Calculated properties

Fe4RhPd in F-43m, no. 216 by DFT (r2SCAN) -> wavelength (dip in reflectance) 530 nm, reflectance (dip in reflectance) 54 %